We ran r²SCAN on cleavage along the (210) plane of cubic SrO (space group Fm-3m, No. 225) (cut between atomic planes 1.15 Å apart, with Sr and O outermost on both sides) (remark: on a k-mesh that may miss the band edges) and found that its computed Eg (rigid opening δ = 1.4 Å) is 3.11 eV, its computed Eg (rigid opening δ = 1.9 Å) is 2.72 eV, its computed Eg (rigid opening δ = 2.6 Å) is 2.38 eV and its computed Eg (rigid opening δ = 3.6 Å) is 2.20 eV.

We ran r²SCAN on cleavage along the (010) plane of monoclinic ZrO2 (space group P21/c, No. 14) (baddeleyite structure, axes a < b < c, β = 99°, cut between atomic planes 0.08 Å apart, with O outermost on both sides) (remark: on a k-mesh that may miss the band edges) and found that its computed Eg in the large-separation limit of rigid cleavage is 2.27 eV.

In the lab, undoped PdSi (B31, Pnma) shows a band gap of 0 eV (a metal, no gap). When an unsupported nanowire of diameter 0.43 nm with its axis along [001], made of orthorhombic PdSi (space group Pnma, No. 62) (6 atoms per repeat, as Pd3Si3) is calculated with PBEsol + non-self-consistent spin-orbit coupling on rescaled r2SCAN geometries (remark: partly reconstructed from the ideal cut), the computed bandgap is 0.53 eV.

When InN (space group P63mc) (wurtzite structure, in shear on (10-10) along [-12-10], other stresses relaxed) is calculated with r²SCAN (remark: on a k-mesh that may miss the band edges), the computed band gap at 17.5% shear strain is 0.00 eV, the computed band gap at 21% shear strain is 0.00 eV, the computed band gap at 24.5% shear strain is 0.00 eV, the computed band gap at 26.2% shear strain is 0.00 eV and the computed band gap at 28% shear strain is 0.00 eV.

We ran HSE06 on r2SCAN geometries on cubic AlAs (space group F-43m, No. 216) (in biaxial tension in (111), equal strains in the plane, free along its normal) (remark: on a coarse k-mesh that may miss the band edges) and found that its Eg at σ_max(r2SCAN) is 0.54 eV.

We ran r²SCAN on GaSb (space group F-43m) (in shear on (111) along [-1-12], other stresses relaxed) (remark: on a coarse k-mesh that may miss the band edges) and found that its Eg at σ_max(r2SCAN) is 0.00 eV.

When MoS2 (space group P63/mmc) (2H polytype, in shear on (0001) along [2-1-10], other stresses relaxed) is calculated with r2SCAN+rVV10 (remark: on a k-mesh that may miss the band edges), the computed band gap at 0% shear strain is 1.02 eV, the computed band gap at 1.4% shear strain is 1.02 eV, the computed band gap at 3.5% shear strain is 1.03 eV, the computed band gap at 5.2% shear strain is 1.05 eV, the computed band gap at 6.1% shear strain is 1.06 eV and the computed band gap at 7% shear strain is 1.07 eV.

We ran r²SCAN on hexagonal ZnO (space group P63mc, No. 186) (wurtzite structure, in tension along [2-1-13], other stresses relaxed) (remark: on a coarse k-mesh that may miss the band edges) and found that its Eg at σ_max(r2SCAN) is 0.85 eV.

When ScN (space group Fm-3m) (in tension along [100], other stresses relaxed) is calculated with r²SCAN (remark: on a k-mesh that may miss the band edges; past the first instability in r2SCAN), the computed E_gap (tensile strain = 20%) is 0.50 eV, the computed E_gap (tensile strain = 22.5%) is 0.56 eV and the computed E_gap (tensile strain = 25%) is 0.61 eV.

When AlSb (space group F-43m) (in tension along [110], other stresses relaxed) is calculated with r²SCAN (remark: on a coarse k-mesh that may miss the band edges), the Eg at σ_max(r2SCAN) is 0.00 eV.

When CdS (space group F-43m) (in tension along [110], other stresses relaxed) is calculated with HSE06 on r2SCAN geometries (remark: on a coarse k-mesh that may miss the band edges), the Eg at σ_max(r2SCAN) is 1.74 eV.

We ran r²SCAN on LiF (space group Fm-3m) (in shear on (001) along [110], other stresses relaxed) (remark: on a k-mesh that may miss the band edges) and found that its computed band gap at 17.5% shear strain is 9.66 eV, its computed band gap at 21% shear strain is 9.50 eV, its computed band gap at 23.3% shear strain is 9.38 eV, its computed band gap at 24.5% shear strain is 9.32 eV, its computed band gap at 26.2% shear strain is 9.23 eV and its computed band gap at 28% shear strain is 9.13 eV.

We ran r²SCAN on hexagonal SiC (space group P63mc, No. 186) (wurtzite structure, in shear on (10-10) along [-12-10], other stresses relaxed) (remark: on a k-mesh that may miss the band edges) and found that its computed band gap at 0% shear strain is 2.65 eV, its computed band gap at 1.4% shear strain is 2.59 eV, its computed band gap at 3.5% shear strain is 2.50 eV, its computed band gap at 7% shear strain is 2.06 eV, its computed band gap at 10.5% shear strain is 1.48 eV and its computed band gap at 14% shear strain is 0.91 eV.

We ran r²SCAN on cubic AlP (space group F-43m, No. 216) (in shear on (111) along [11-2], other stresses relaxed) (remark: on a k-mesh that may miss the band edges) and found that its computed band gap at 0% shear strain is 1.92 eV, its computed band gap at 1.4% shear strain is 1.84 eV, its computed band gap at 3.5% shear strain is 1.71 eV, its computed band gap at 7% shear strain is 1.50 eV, its computed band gap at 10.5% shear strain is 1.29 eV and its computed band gap at 14% shear strain is 1.08 eV.

We ran r²SCAN on cleavage along the (100) plane of cubic CaO (space group Fm-3m, No. 225) (cut between atomic planes 2.40 Å apart, with Ca and O outermost on both sides) (remark: on a k-mesh that may miss the band edges) and found that its computed Eg (rigid opening δ = 0.15 Å) is 4.26 eV, its computed Eg (rigid opening δ = 0.3 Å) is 4.22 eV, its computed Eg (rigid opening δ = 0.45 Å) is 4.19 eV, its computed Eg (rigid opening δ = 0.6 Å) is 4.16 eV, its computed Eg (rigid opening δ = 0.8 Å) is 4.14 eV and its computed Eg (rigid opening δ = 1.05 Å) is 4.12 eV.

We ran r²SCAN on the Σ9 (771)/(-5-57)[1-10] asymmetric tilt grain boundary in rock-salt MgO (remark: from thin grains and few k-points, so it can be tenths of an eV off; the two grains' band edges are offset, which narrows the gap) and found that its computed energy gap is 3.46 eV.

Experimentally, undoped Ta2Si (I4/mcm) has a band gap of 0 eV (metallic, no gap). We ran PBEsol on rescaled r2SCAN geometries on an unsupported nanowire of diameter 0.64 nm with its axis along [001], made of tetragonal Ta2Si (space group I4/mcm, No. 140) (10 atoms per repeat, as Ta6Si4) (remark: functionals differ widely on its moments) and found that its computed bandgap is 0.09 eV.

When cubic CdTe (space group F-43m, No. 216) (in compression along [111], other stresses relaxed) is calculated with r²SCAN (remark: on a k-mesh that may miss the band edges), the computed bandgap under a compressive strain of 10% is 0.93 eV, the computed bandgap under a compressive strain of 12% is 0.85 eV, the computed bandgap under a compressive strain of 14% is 0.68 eV, the computed bandgap under a compressive strain of 16% is 0.53 eV, the computed bandgap under a compressive strain of 18% is 0.39 eV and the computed bandgap under a compressive strain of 20% is 0.28 eV.

When an ordered alloy with Ga on 1 of 16 Ge sites in Ge (space group Fd-3m) (neutral Ge15Ga cell of symmetry F-43m, in shear on (111) along [11-2], other stresses relaxed) is calculated with r²SCAN (remark: on a k-mesh that may miss the band edges), the computed band gap at 0% shear strain (highest occupied to lowest unoccupied level, zero if the dopant adds carriers) is 0.00 eV, the computed band gap at 1.4% shear strain (highest occupied to lowest unoccupied level, zero if the dopant adds carriers) is 0.00 eV, the computed band gap at 3.5% shear strain (highest occupied to lowest unoccupied level, zero if the dopant adds carriers) is 0.00 eV, the computed band gap at 7% shear strain (highest occupied to lowest unoccupied level, zero if the dopant adds carriers) is 0.00 eV, the computed band gap at 10.5% shear strain (highest occupied to lowest unoccupied level, zero if the dopant adds carriers) is 0.00 eV and the computed band gap at 14% shear strain (highest occupied to lowest unoccupied level, zero if the dopant adds carriers) is 0.00 eV.